When the (1 0 0) facet of Al₅Cu₃ [C2/m] (13.9 Å thick) is calculated with MS-PBEl (remark: doubtful: it includes the strain energy of another functional's geometry), the surface energy is 1.17 J/m2.